Calculated properties

crystal	symmetry	system	functional	result
MgZrPd<sub>2</sub>	Cmmm	-	DFT (r2SCAN)	longest Zr–X distance (X = first-shell neighbor) 3.370 Å
zirconium triselenide (ZrSe<sub>3</sub>)	Cmcm	-3% biaxial strain in the (010) plane	r2SCAN+D3(BJ)	longest Zr–X distance (X = first-shell neighbor) 2.816 Å; strain along the (010) plane normal 1.320 %
Ni<sub>2</sub>ZrTi	C2/m	at 2.5 GPa	DFT (r2SCAN)	longest Zr–X distance (X = first-shell neighbor) 2.681 Å; dilatation ΔV/V -1.591 %
Zr2TiBi	Cmcm	-2.25% uniaxial strain along [001]	DFT (PBEsol)	longest Zr–X distance (X = first-shell neighbor) 3.380 Å; strain averaged over the two transverse directions 1.075 %